Computed values

[PET-OMat-S (machine-learned potential)] Sc4As2SbSe (P2/m, No. 10), ε_biax = +3.6% in the (001) plane: mean atomic volume = 22.7 Å^3/atom
[DFT-PBEsol] Pt6Cu3AlIn2 (C2/m, No. 12): avg. NN distance at the Pt site (12 neighbors) = 2.753 Å
[rVV10] CsCl-type InLa: elastic constant C44 = 37.02 GPa, VRH Poisson's ratio = 0.321, speed of sound (longitudinal, polycrystalline) = 3.403 km/s, aggregate shear-wave velocity VS = 1.746 km/s, elastic-constant Debye temperature TD = 184.9 K
[HSE03] Ge4SeTe3 (Pmc21), +3% biaxial strain in the (001) plane: theoretical minimum direct band gap = 0.780 eV